substitutional P on the Sc site at the Al₃Sc(111)/Ru(0001) coincidence interface, one solute atom per 0.87 nm², matched at 3:13 surface cells, rotated by 16.1°, Ru strained by 2.7% and 2.7% by r2SCAN meta-GGA (remark: not checked against measurements; an idealized interface, with no sites tried inside the Ru; the conductor would break within itself first) => E_seg,FS referenced to a substitutional solute in bulk Al₃Sc, solute on the Ru fracture surface, negative if attractive -2.75 eV